With transition-state theory on HSE06-D3(BJ)//r2SCAN+rVV10, we obtain for the reaction O-H* + SiMe2(C2H4CF3)(NMe2) → O-SiMe2(C2H4CF3)* + HNMe2 (SiMe2(C2H4CF3)(NMe2) = (dimethylamino)dimethyl(3,3,3-trifluoropropyl)silane) on a-HfO2 (6.7 OH/nm²) (A = 1.19 nm², P = 10 Pa) (remark: r2SCAN+rVV10 missed its lab check on sticking probabilities; a higher saddle may lie on the way; an upper limit; one patch of a glass that a learned potential made) an Arrhenius activation energy Ea with the adsorbed state as initial state, T = 250 °C of 1.00 eV, a log10 of the surface reaction rate constant relative to the adsorbed state, k in s⁻¹, T = 250 °C of 2.5 and a log10 of the probability of reaction per gas-surface collision at 250 °C of -5.1. Calculations on the reaction Ru(dmpd)* + H2 → RuH(dmpd)* + H* (with that H on an atom that held the fragment) on hydroxylated monoclinic ZrO2(-111), with 4.5 bridging OH per nm², carrying the product of O-H* + Ru(dmpd)2 → O-Ru(dmpd)* + Hdmpd (A = 1.33 nm², P = 10 Pa) with transition-state theory on optB88-vdW//r2SCAN+rVV10 (remark: not checked against measurements; includes a rearrangement of the surface; the precursor's own reaction is doubtful) yield an Arrhenius activation energy Ea with the adsorbed state as initial state, T = 250 °C of 0.74 eV, a log10 of the surface reaction rate constant relative to the adsorbed state, k in s⁻¹, T = 250 °C of 6.6 and a log10 of the site-normalised forward rate (s⁻¹) at 250 °C, reverse step neglected of -2.3. With transition-state theory on rev-vdW-DF2//r2SCAN+rVV10, we obtain for the reaction Ge-H* + HfCp(NMe2)3 → Ge-Hf(C5H5)(NMe2)2* + HNMe2 (HfCp(NMe2)3 = (cyclopentadienyl)tris(dimethylamido)hafnium) on H-covered Si0.5Ge0.5(100)-(2×1) in which both atoms of every dimer carry one H each (A = 1.22 nm², P = 10 Pa) (remark: this method missed its lab check on sticking probabilities; one random arrangement of the alloy) an Arrhenius activation energy Ea with the adsorbed state as initial state, T = 250 °C of 0.24 eV, a log10 of the surface reaction rate constant relative to the adsorbed state, k in s⁻¹, T = 250 °C of 10.3, a log10 of the back-reaction rate constant in s⁻¹ at 250 °C of 11.6 and a log10 of the probability of reaction per gas-surface collision at 250 °C of -3.7. Calculations on the reaction [C6H9]* + RuO4 → [C6H9]O2RuO2* at a full inhibitor layer of 1-hexyne (bound by BuCCH → C6H9* + ½ H2; 6.3 per nm²), less one molecule per cell, on clean ruthenium (0001) surface (A = 1.57 nm², P = 10 Pa) with transition-state theory on r2SCAN+rVV10 (remark: not checked against measurements; from a constrained structure, not a true saddle; the adsorbed precursor is ionized, so this holds only at about one per cell; the rate leaves out the wait in a deeper state, so may be far too fast; the top may be a constrained point on the way into the layer; with estimated vibrations) yield an Arrhenius activation energy Ea with the adsorbed state as initial state, T = 250 °C of 0.23 eV, a lg(A/s⁻¹) for the forward reaction of the adsorbed reactant, T = 250 °C of 12.1 and a log10 of the surface reaction rate constant relative to the adsorbed state, k in s⁻¹, T = 250 °C of 9.9. Calculations on the reaction O-H* + ZnEt2 → O-ZnEt* + C2H6 (ZnEt2 = diethylzinc) at a full inhibitor layer of (dimethylamino)trimethylsilane (bound by SiMe3(NMe2) + H* → SiC3H9* + C2H7N; 2.7 per nm²) on a-Al2O3 (7.2 OH/nm²) (A = 1.11 nm², P = 10 Pa) with transition-state theory on ωB97M-V//r2SCAN+rVV10 (remark: not checked against measurements; one patch of a glass that a learned potential made; the slab has a lower form; with estimated vibrations) yield an Arrhenius activation energy Ea with the adsorbed state as initial state, T = 250 °C of 0.71 eV, a log10 of the surface reaction rate constant relative to the adsorbed state, k in s⁻¹, T = 250 °C of 5.2, a log10 of the back-reaction rate constant in s⁻¹ at 250 °C of -3.9, a decadic logarithm of the rate constant for release of the gaseous product from the surface in s⁻¹ at 250 °C of 12.4 and a log10 of the probability of reaction per gas-surface collision at 250 °C of -5.0. With transition-state theory on r2SCAN+rVV10, we obtain for the reaction C8H18O3P* + H2 → OctPO3H2 + H* at a full inhibitor layer of octylphosphonic acid (bound by OctPO3H2 → PC8H18O3* + ½ H2; 5.0 per nm²) on bare TiN(100) (1.78 nm² cell, gas at 10 Pa) (remark: this method missed its lab check on layers' densities and losses; the saddle may be that of another motion) an Arrhenius activation energy Ea with the adsorbed state as initial state, T = 250 °C of 1.66 eV, a lg(A/s⁻¹) for the forward reaction of the adsorbed reactant, T = 250 °C of 12.5, a log10 of the surface reaction rate constant relative to the adsorbed state, k in s⁻¹, T = 250 °C of -3.5, a log10 of the back-reaction rate constant in s⁻¹ at 250 °C of 10.7 and a log10 of the probability of reaction per gas-surface collision at 250 °C of -35.6. With transition-state theory on r2SCAN+rVV10, we obtain for the reaction HfCl4 → HfCl3* + Cl* at a full inhibitor layer of (dimethylamino)trimethylsilane (bound by SiMe3(NMe2) → SiC5H14N* + ½ H2; 1.9 per nm²), less one molecule per cell, on clean iridium (111) surface (A = 1.59 nm², P = 10 Pa) (remark: not checked against measurements; with estimated vibrations) an Arrhenius activation energy Ea with the adsorbed state as initial state, T = 250 °C of 0.54 eV, a lg(A/s⁻¹) for the forward reaction of the adsorbed reactant, T = 250 °C of 13.1, a log10 of the surface reaction rate constant relative to the adsorbed state, k in s⁻¹, T = 250 °C of 7.9, a log10 of the back-reaction rate constant in s⁻¹ at 250 °C of 10.7 and a log10 of the site-normalised forward rate (s⁻¹) at 250 °C, reverse step neglected of 4.1. Calculations on the reaction Ru(PhEt)(Et-chd) → RuC8H12* + C8H10* (and then C8H10 leaves to the gas; Ru(PhEt)(Et-chd) = (1-ethyl-1,4-cyclohexadiene)(ethylbenzene)ruthenium) on a-Ta2O5 (4.7 OH/nm²) (A = 1.27 nm², P = 10 Pa) with transition-state theory on optB88-vdW//r2SCAN+rVV10 (remark: r2SCAN+rVV10 missed its lab check on sticking probabilities; a lower path may exist; crowded by its periodic images; one patch of a glass that a learned potential made; the saddle may be that of another motion; the slab has a lower form) yield an Arrhenius activation energy Ea with the adsorbed state as initial state, T = 250 °C of 1.67 eV, a log10 of the surface reaction rate constant relative to the adsorbed state, k in s⁻¹, T = 250 °C of -2.5, a log10 of the back-reaction rate constant in s⁻¹ at 250 °C of 6.5 and a log10 of the probability of reaction per gas-surface collision at 250 °C of -6.3. With transition-state theory on rev-vdW-DF2//r2SCAN+rVV10, we obtain for the reaction Hf(NMe2)4 → C8H23HfN4* + H* (by C-H scission; Hf(NMe2)4 = tetrakis(dimethylamido)hafnium) at a full inhibitor layer of CF3C2H4SH (bound by CF3C2H4SH → C3H4SF3* + ½ H2; 6.1 per nm²) on clean tungsten (110) surface (A = 1.48 nm², P = 10 Pa) (remark: not checked against measurements; from a constrained structure, not a true saddle; with estimated vibrations) an Arrhenius activation energy Ea with the adsorbed state as initial state, T = 250 °C of 8.15 eV, a log10 of the surface reaction rate constant relative to the adsorbed state, k in s⁻¹, T = 250 °C of -70.0 and a log10 of the probability of reaction per gas-surface collision at 250 °C of -85.4. With transition-state theory on HSE06-D3(BJ)//r2SCAN+rVV10, we obtain for the reaction C3H9OSi* + H2O → C3H10OSi + OH* at a full inhibitor layer of (dimethylamino)trimethylsilane (bound by SiMe3(NMe2) + H* → SiC3H9* + C2H7N; 2.8 per nm²) on wurtzite CoO(0001) with 5.7 bridging OH per nm² (a model of cobalt's native oxide) (1.40 nm² cell, gas at 10 Pa) (remark: r2SCAN+rVV10 missed its lab check on layers' densities and losses; a higher saddle may lie on the way; includes a rearrangement of the surface; the saddle may be that of another motion; the top comes before the co-reactant splits) an Arrhenius activation energy Ea with the adsorbed state as initial state, T = 250 °C of 0.83 eV and a log10 of the surface reaction rate constant relative to the adsorbed state, k in s⁻¹, T = 250 °C of 4.8. With transition-state theory on rev-vdW-DF2//r2SCAN+rVV10, we obtain for the reaction [C4H9S]* + MoCl5 → Cl* + [C4H9S]MoCl4 at a full inhibitor layer of butanethiol (bound by BuSH → C4H9S* + ½ H2; 5.9 per nm²), less one molecule per cell, on clean copper (100) surface (A = 1.01 nm², P = 10 Pa) (remark: not checked against measurements; from a constrained structure, not a true saddle; the adsorbed precursor is ionized, so this holds only at about one per cell; the reference layer relaxed to a lower form; the top may be a constrained point on the way into the layer; with estimated vibrations) an Arrhenius activation energy Ea with the adsorbed state as initial state, T = 400 °C of 0.61 eV and a log10 of the surface reaction rate constant relative to the adsorbed state, k in s⁻¹, T = 400 °C of 7.6. With transition-state theory on rev-vdW-DF2//r2SCAN+rVV10, we obtain for the reaction [C6H13S]* + MoCl5 → Cl* + [C6H13S]MoCl4* at a full inhibitor layer of hexanethiol (bound by HexSH → C6H13S* + ½ H2; 5.9 per nm²) on clean molybdenum (110) surface (A = 1.54 nm², P = 10 Pa) (remark: not checked against measurements; each molecule is taken to wait as the bound ion; from a constrained structure, not a true saddle; the adsorbed precursor is ionized, so this holds only at about one per cell; the top may be a constrained point on the way into the layer; with estimated vibrations) an Arrhenius activation energy Ea with the adsorbed state as initial state, T = 400 °C of 2.78 eV, a log10 of the surface reaction rate constant relative to the adsorbed state, k in s⁻¹, T = 400 °C of -8.7 and a log10 of the site-normalised forward rate (s⁻¹) at 400 °C, reverse step neglected of -13.9.